Simulation summary

Sc2(SO3)3 (P63/m) by DFT (r2SCAN) → linear pressure coefficient of E$_g$ 63.6 meV/GPa, theoretical derivative of the band gap with respect to ln V -0.91 eV, theoretical logarithmic volume derivative of the minimum direct bandgap -1.28 eV, incompressibility K 14.3 GPa
Co$_3$TeO$_8$ (P1) by r2SCAN+U → formation energy from the elements -1.06 eV atom⁻¹
Hf3Mo3As2P (P-62m) by DFT (r2SCAN) → mean imaginary dielectric constant ε₂ due to interband transitions at wavelengths of 800 to 2500 nm 20
Pd$_5$InBi$_2$ (I4/mmm) by DFT (r2SCAN) → mean Bader charge on palladium atoms -0.32 e, mean Bader charge on indium atoms 0.75 e, mean Bader charge on bismuth atoms 0.42 e
CrPd15Sn4 (P4/mmm) by DFT (r2SCAN) → magnitude of the Cr spin magnetic moment with spin-orbit coupling 3.38 Bohr magnetons
BaRh$_2$F$_{12}$ (P$\bar{1}$) by r2SCAN+rVV10 → average spin moment per Rh atom including induced moments 2 Bohr magnetons
Fr$_2$TlF$_4$ (I4/mmm) by DFT (r2SCAN) → unscreened free-carrier plasma energy ħω_p 2.16 eV, lowest of the three principal unscreened plasma energies 0.32 eV, lowest plasmon frequency 1.58 eV, interband absorption onset energy 4.66 eV, photon-energy span of the clear window above the plasmon 3.07 eV, solar absorptivity of the opaque material 73 %
InUS4 (P2/m) by r2SCAN+rVV10 → energy above the convex hull 98 meV atom⁻¹, cohesive energy of the solid 4.64 eV atom⁻¹, ρ 5.36 g/cm^3, DFT+SOC formation energy -1.162 eV atom⁻¹
BaAg2GeTe3Se (P1) by r2SCAN+rVV10 → bulk modulus 29 GPa
Sn2OF2 (P42/nmc) by DFT (r2SCAN) → formation energy from the elements -1.92 eV atom⁻¹
Cu$_5$ZnGe (Cmmm) by DFT (r2SCAN) → Drude plasma energy ħΩ_p 6.43 eV, square root of the mean-square Fermi velocity 8.76 ×10⁵ m/s, interconnect figure of merit ρλ 11.0 ×10⁻¹⁶ Ω m², smallest principal plasma frequency 5.97 eV, maximum plasma energy ħω_p 7.26 eV, ρ × λ (best axis) 9.14 ×10⁻¹⁶ Ω m²
LaCu$_4$Au$_8$ (I4/mmm) by DFT (r2SCAN) → formation energy from the elements -0.30 eV atom⁻¹